DFT results

Crystal & System & Method & Remark & Result \\
\hline
an isolated pair of neutral S and Mo atoms & lowest electronic state found, relative to the separate atoms & scalar-relativistic ωB97M-V & not checked against measurements & V(r = 0.5 Å) 1245.7 eV; V(r = 0.6 Å) 716.8 eV; V(r = 0.7 Å) 441.2 eV; V(r = 0.8 Å) 279.1 eV; V(r = 0.9 Å) 176.1 eV; V(r = 1 Å) 109.8 eV \\
isolated neutral Cs–Tl diatomic system & lowest state found, referenced to the free atoms & scalar-relativistic ωB97M-V & not checked against measurements; lacks spin-orbit coupling, which matters here & V(r = 1.2 Å) 164.1 eV; V(r = 1.3 Å) 110.7 eV; V(r = 1.4 Å) 76.06 eV; V(r = 1.5 Å) 52.99 eV; V(r = 1.6 Å) 37.31 eV; V(r = 1.8 Å) 18.89 eV \\
isolated neutral Sc–Pd diatomic system & lowest state found, referenced to the free atoms & scalar-relativistic MP2 & not checked against measurements & V(r = 0.7 Å) 540.2 eV; V(r = 0.8 Å) 309.7 eV; V(r = 0.9 Å) 183.6 eV; V(r = 1 Å) 111.6 eV; V(r = 1.1 Å) 68.34 eV; V(r = 1.2 Å) 41.35 eV \\
isolated neutral Br–W diatomic system & lowest state found, referenced to the free atoms & scalar-relativistic PBE0 & not checked against measurements & V(r = 0.8 Å) 530.0 eV; V(r = 0.9 Å) 328.0 eV; V(r = 1 Å) 207.4 eV \\
an isolated pair of neutral Fe and Ag atoms & lowest electronic state found, relative to the separate atoms & scalar-relativistic ωB97M-V & not checked against measurements & V(r = 0.3 Å) 7849.6 eV; V(r = 0.35 Å) 5276.2 eV; V(r = 0.4 Å) 3669.4 eV; V(r = 0.45 Å) 2635.0 eV; V(r = 0.5 Å) 1942.0 eV; V(r = 0.6 Å) 1034.4 eV \\
isolated neutral Si–Ba diatomic system & lowest state found, referenced to the free atoms & scalar-relativistic MP2 & not checked against measurements & V(r = 1.2 Å) 75.60 eV; V(r = 1.3 Å) 51.86 eV; V(r = 1.4 Å) 35.06 eV; V(r = 1.5 Å) 23.40 eV; V(r = 1.6 Å) 15.42 eV; V(r = 1.8 Å) 6.313 eV \\
isolated neutral O–Zn diatomic system & lowest state found, referenced to the free atoms & scalar-relativistic LDA & not checked against measurements & V(r = 0.4 Å) 921.8 eV; V(r = 0.45 Å) 642.0 eV; V(r = 0.5 Å) 456.7 eV; V(r = 0.6 Å) 245.3 eV; V(r = 0.7 Å) 140.1 eV; V(r = 0.8 Å) 82.47 eV \\
an isolated pair of neutral H and Sr atoms & lowest electronic state found, relative to the separate atoms & scalar-relativistic MP2 & not checked against measurements & V(r = 0.25 Å) 502.2 eV; V(r = 0.3 Å) 344.2 eV; V(r = 0.35 Å) 249.2 eV; V(r = 0.4 Å) 186.4 eV; V(r = 0.45 Å) 141.9 eV; V(r = 0.5 Å) 109.1 eV \\
isolated neutral H–Y diatomic system & lowest state found, referenced to the free atoms & scalar-relativistic Hartree-Fock & not checked against measurements & V(r = 1.2 Å) 3.576 eV; V(r = 1.3 Å) 1.632 eV; V(r = 1.4 Å) 0.249 eV; V(r = 1.5 Å) -0.718 eV \\
an isolated pair of neutral F and Mg atoms & lowest electronic state found, relative to the separate atoms & scalar-relativistic CCSD(T) & not checked against measurements & V(r = 1.5 Å) -3.450 eV \\
isolated neutral Hf–Re diatomic system & lowest state found, referenced to the free atoms & scalar-relativistic ωB97M-V & not checked against measurements; lacks spin-orbit coupling, which matters here & V(r = 1.8 Å) 1.415 eV; V(r = 2 Å) -1.310 eV \\
an isolated pair of neutral In and Cs atoms & lowest electronic state found, relative to the separate atoms & scalar-relativistic MP2 & not checked against measurements & V(r = 0.45 Å) 4919.7 eV; V(r = 0.5 Å) 3637.5 eV; V(r = 0.6 Å) 2046.9 eV; V(r = 0.7 Å) 1208.8 eV; V(r = 0.8 Å) 768.3 eV; V(r = 0.9 Å) 489.1 eV \\
isolated neutral N–Mg diatomic system & lowest state found, referenced to the free atoms & scalar-relativistic LDA & not checked against measurements & V(r = 0.3 Å) 912.6 eV; V(r = 0.35 Å) 636.4 eV; V(r = 0.4 Å) 451.1 eV; V(r = 0.45 Å) 324.6 eV; V(r = 0.5 Å) 237.2 eV; V(r = 0.6 Å) 132.9 eV \\
isolated neutral K–Co diatomic system & lowest state found, referenced to the free atoms & scalar-relativistic MP2 & not checked against measurements & V(r = 1.1 Å) 36.18 eV; V(r = 1.8 Å) 1.041 eV; V(r = 2 Å) 0.577 eV; V(r = 2.2 Å) -0.183 eV; V(r = 2.4 Å) -0.657 eV \\
isolated neutral F–Tc diatomic system & lowest state found, referenced to the free atoms & scalar-relativistic MP2 & not checked against measurements & V(r = 0.7 Å) 231.2 eV; V(r = 0.8 Å) 130.0 eV; V(r = 0.9 Å) 75.35 eV; V(r = 1 Å) 44.24 eV; V(r = 1.1 Å) 25.51 eV; V(r = 1.2 Å) 13.91 eV \\
isolated neutral C–Mo diatomic system & lowest state found, referenced to the free atoms & scalar-relativistic MP2 & not checked against measurements & V(r = 0.125 Å) 11573.0 eV; V(r = 0.15 Å) 8360.5 eV; V(r = 0.2 Å) 4907.6 eV; V(r = 0.25 Å) 3166.9 eV; V(r = 0.3 Å) 2097.5 eV; V(r = 0.35 Å) 1428.5 eV \\
isolated neutral Rb–I diatomic system & lowest state found, referenced to the free atoms & scalar-relativistic CCSD(T) & not checked against measurements & V(r = 2.6 Å) -2.146 eV \\
isolated neutral B–Ag diatomic system & lowest state found, referenced to the free atoms & scalar-relativistic ωB97M-V & not checked against measurements & V(r = 0.125 Å) 10715.3 eV; V(r = 0.15 Å) 7781.1 eV; V(r = 0.2 Å) 4606.6 eV; V(r = 0.25 Å) 2925.0 eV; V(r = 0.3 Å) 1922.4 eV; V(r = 0.35 Å) 1308.5 eV \\
isolated neutral N–Br diatomic system & lowest state found, referenced to the free atoms & scalar-relativistic LDA & not checked against measurements & V(r = 0.125 Å) 11481.0 eV; V(r = 0.15 Å) 8261.6 eV; V(r = 0.2 Å) 4742.5 eV; V(r = 0.25 Å) 3037.4 eV; V(r = 0.3 Å) 2057.3 eV; V(r = 0.35 Å) 1406.6 eV \\
isolated neutral Cl–Cu diatomic system & lowest state found, referenced to the free atoms & scalar-relativistic Hartree-Fock & not checked against measurements & V(r = 0.2 Å) 9322.4 eV; V(r = 0.25 Å) 5813.4 eV; V(r = 0.3 Å) 3763.2 eV; V(r = 0.35 Å) 2519.1 eV; V(r = 0.4 Å) 1755.7 eV; V(r = 0.45 Å) 1272.3 eV \\
isolated neutral N–Al diatomic system & lowest state found, referenced to the free atoms & scalar-relativistic PBE0 & not checked against measurements & V(r = 0.07 Å) 11770.5 eV; V(r = 0.1 Å) 6982.7 eV; V(r = 0.125 Å) 4903.3 eV; V(r = 0.15 Å) 3621.3 eV; V(r = 0.2 Å) 2194.5 eV; V(r = 0.25 Å) 1441.3 eV \\
isolated neutral Kr–Xe diatomic system & lowest state found, referenced to the free atoms & scalar-relativistic Hartree-Fock & the same calculation in r2SCAN missed its lab check on noble gases' repulsion below 80 eV & V(r = 1.3 Å) 95.02 eV; V(r = 1.4 Å) 69.51 eV; V(r = 1.5 Å) 51.46 eV; V(r = 1.6 Å) 38.89 eV; V(r = 1.8 Å) 23.10 eV; V(r = 2 Å) 13.66 eV \\
isolated neutral N–Ag diatomic system & lowest state found, referenced to the free atoms & scalar-relativistic ωB97M-V & not checked against measurements & V(r = 1 Å) 43.96 eV; V(r = 1.1 Å) 26.91 eV; V(r = 1.2 Å) 16.29 eV; V(r = 1.3 Å) 9.600 eV; V(r = 1.4 Å) 5.360 eV; V(r = 1.5 Å) 2.667 eV \\
isolated neutral In–Te diatomic system & lowest state found, referenced to the free atoms & scalar-relativistic ωB97M-V & not checked against measurements & V(r = 2.4 Å) -2.207 eV \\